At the harmonic transition-state theory on RPBE//rev-vdW-DF2 level, the reaction Ru(CH2CHCHCH2)(CO)3* → Ru(CH2CHCHCH)(CO)3* + H* on Ru(0001) precovered with 7.5 CO per nm² (1.59 nm² cell) (remark: may be too fast, as any rise to the separated fragments isn't counted; the reactant is unbound in this method, so this means little) shows a lg(k_fwd/s⁻¹) at 200 °C of 0.7, a lg(k_fwd/s⁻¹) at 300 °C of 3.0 and a lg(k_fwd/s⁻¹) at 400 °C of 4.6. According to harmonic transition-state theory on r2SCAN+rVV10//rev-vdW-DF2, the reaction HCOOH* → COOH* + H* on Ir(211) precovered with 1.8 CH2CHCH2 per nm² (1.09 nm² cell) (remark: the same calculation in rev-vdW-DF2 missed its lab check on clean surfaces' barriers) has a lg(k_fwd/s⁻¹) at 200 °C of 12.1, a lg(k_fwd/s⁻¹) at 300 °C of 12.3, a lg(k_fwd/s⁻¹) at 400 °C of 12.4 and a log10 kb (s⁻¹ per site, unit coverages) at 300 °C of 2.4. At the harmonic transition-state theory on rev-vdW-DF2 level, the reaction CH3OH* → CH3* + OH* on Rh(111) precovered with 1.9 (Cp) per nm² (1.57 nm² cell) (remark: this method missed its lab check on clean surfaces' barriers; a lower path, on which other bonds change too, may exist) shows a lg(k_fwd/s⁻¹) at 200 °C of -8.4, a lg(k_fwd/s⁻¹) at 300 °C of -4.8, a lg(k_fwd/s⁻¹) at 400 °C of -2.3, a log10 kb (s⁻¹ per site, unit coverages) at 300 °C of -6.1 and a log10 of the reactive uptake coefficient at 300 °C, excluding site blocking by the layer of -15.6. According to harmonic transition-state theory on r2SCAN+rVV10//rev-vdW-DF2, the reaction Mo(CH2CHCHCH2)3* + O* → Mo(CH2CHCHCH2)2* + CH2CHCH(CH2)O* on Mo(110) precovered with 9.1 O per nm² (1.75 nm² cell) (remark: the same calculation in rev-vdW-DF2 missed its lab check on clean surfaces' barriers; the barrier may be too high, as the path starts above the reactants' lowest state; the layer rearranges into a higher form than its reference, and a lower one may exist; only an estimate, as no saddle converged; may be too fast, as any rise to the separated fragments isn't counted) has a log10 of the forward rate constant in site⁻¹ s⁻¹ at 200 °C and unit coverages of -24.7, a log10 of the forward rate constant in site⁻¹ s⁻¹ at 300 °C and unit coverages of -17.7 and a log10 of the forward rate constant in site⁻¹ s⁻¹ at 400 °C and unit coverages of -12.8.